Simulation summary

Calculations on a neutral Ti vacancy defect (site 1 of 2) in ordered Zr0.25Ti0.75Pd3 (P4/mmm) (32-atom host supercell) with r²SCAN yield a mean outward NN displacement Δr around the defect of 0.000 angstrom and a maximum host-atom displacement Δr_max of 0.190 angstrom.
With r²SCAN, we obtain for a neutral Ir vacancy defect (site 2 of 2) in Nb5Ir4Zn (P4/mmm) (40-atom host supercell) a mean outward NN displacement Δr around the defect of -0.014 angstrom and a maximum host-atom displacement Δr_max of 0.076 angstrom.
With r²SCAN, we obtain for a neutral Ni vacancy defect in ScNi2P2 (I4/mmm) (25-atom host supercell) a mean outward NN displacement Δr around the defect of -0.074 angstrom and a maximum host-atom displacement Δr_max of 0.082 angstrom.
Calculations on a neutral Pt-on-La antisite in La2Pt8P (Cm) (33-atom cell) with r²SCAN yield a mean outward NN displacement Δr around the defect of -0.020 angstrom and a maximum host-atom displacement Δr_max of 0.231 angstrom.
Calculations on a neutral C vacancy (next to 6 Ti) in Ti2W2C3 (R3m) (28-atom cell) with r²SCAN yield a mean outward NN displacement Δr around the defect of 0.072 angstrom and a maximum host-atom displacement Δr_max of 0.215 angstrom.
With r²SCAN, we obtain for a neutral Zn vacancy defect (4-fold site) in Zn2HfO4 (Imma) (28-atom host supercell) a mean outward NN displacement Δr around the defect of 0.160 angstrom and a maximum host-atom displacement Δr_max of 0.250 angstrom.
With r²SCAN, we obtain for a neutral N vacancy defect (site 1 of 3) in Ga2AlN3 (Cc) (36-atom host supercell) a mean outward NN displacement Δr around the defect of -0.042 angstrom and a maximum host-atom displacement Δr_max of 0.112 angstrom.
With r²SCAN, we obtain for a neutral N vacancy defect (site 2 of 6) in ScGa2Al3N6 (P3m1) (36-atom host supercell) a mean outward NN displacement Δr around the defect of -0.073 angstrom and a maximum host-atom displacement Δr_max of 0.092 angstrom.
With r²SCAN, we obtain for a neutral Ti-on-Be antisite in BeTi (Pm-3m) (64-atom host supercell) a mean outward NN displacement Δr around the defect of 0.078 angstrom and a maximum host-atom displacement Δr_max of 0.078 angstrom.
Calculations on a neutral Al vacancy defect (site 1 of 3) in GaAl7As4Sb4 (R3) (32-atom host supercell) with r²SCAN yield a mean outward NN displacement Δr around the defect of -0.160 angstrom and a maximum host-atom displacement Δr_max of 0.451 angstrom.
With r²SCAN, we obtain for a neutral Ge vacancy (site 2 of 2) in SnGe2Si3N8 (Pm) (28-atom cell) a mean outward NN displacement Δr around the defect of 0.204 angstrom and a maximum host-atom displacement Δr_max of 0.414 angstrom.
With r²SCAN, we obtain for a neutral Nb-on-Co antisite (site 4 of 4) in Mg3NbCo8 (P3m1) (36-atom host supercell) a mean outward NN displacement Δr around the defect of 0.070 angstrom and a maximum host-atom displacement Δr_max of 0.111 angstrom.
With r²SCAN, we obtain for a neutral Pt-on-Au antisite in PtAu2 (I4/mmm) (27-atom cell) a mean outward NN displacement Δr around the defect of -0.013 angstrom and a maximum host-atom displacement Δr_max of 0.015 angstrom.
With r²SCAN, we obtain for a neutral Pd-on-Fe antisite (next to 10 Ni and 2 Pt) in Fe3PtPdNi7 (Pmm2) (48-atom cell) a mean outward NN displacement Δr around the defect of 0.053 angstrom and a maximum host-atom displacement Δr_max of 0.073 angstrom.
Calculations on a neutral Ru vacancy in NbRuGe (P-6m2) (36-atom cell) with r²SCAN yield a mean outward NN displacement Δr around the defect of -0.142 angstrom and a maximum host-atom displacement Δr_max of 0.142 angstrom.
Calculations on a neutral As vacancy (site 6 of 7) in InGa6As7 (R3m) (42-atom cell) with r²SCAN yield a mean outward NN displacement Δr around the defect of -0.189 angstrom and a maximum host-atom displacement Δr_max of 0.636 angstrom.
Calculations on a neutral Li vacancy defect in LiCrS2 (C2/m) (32-atom host supercell) with PBEsol yield a mean outward NN displacement Δr around the defect of 0.001 angstrom and a maximum host-atom displacement Δr_max of 0.093 angstrom.
With r²SCAN, we obtain for a neutral Ge-on-Zr antisite in Zr2TaGe2 (P4/mbm) (40-atom cell) a mean outward NN displacement Δr around the defect of 0.044 angstrom and a maximum host-atom displacement Δr_max of 0.112 angstrom.
Calculations on a neutral In-on-Sn antisite in Mg9InSn2 (P4/mmm) (24-atom host supercell) with r²SCAN yield a mean outward NN displacement Δr around the defect of -0.008 angstrom and a maximum host-atom displacement Δr_max of 0.025 angstrom.
Calculations on a neutral C vacancy defect in Nb4GaC2P (P-6m2) (32-atom host supercell) with r²SCAN yield a mean outward NN displacement Δr around the defect of 0.006 angstrom and a maximum host-atom displacement Δr_max of 0.036 angstrom.
With r²SCAN, we obtain for a neutral Ru vacancy defect in VRuCoSi3 (R3m) (24-atom host supercell) a mean outward NN displacement Δr around the defect of -0.147 angstrom and a maximum host-atom displacement Δr_max of 0.440 angstrom.
Calculations on a neutral Pd-on-Si antisite in Pd4Ni2Ge2Si (Amm2) (36-atom cell) with r²SCAN yield a mean outward NN displacement Δr around the defect of 0.150 angstrom and a maximum host-atom displacement Δr_max of 0.557 angstrom.
Calculations on a neutral Ta-on-W antisite in TaWRu6 (P4/mmm) (32-atom host supercell) with r²SCAN yield a mean outward NN displacement Δr around the defect of 0.029 angstrom and a maximum host-atom displacement Δr_max of 0.030 angstrom.
Calculations on a neutral Zn vacancy defect in LiZn2AlO4 (I-42m) (40-atom host supercell) with r²SCAN yield a mean outward NN displacement Δr around the defect of 0.184 angstrom and a maximum host-atom displacement Δr_max of 0.197 angstrom.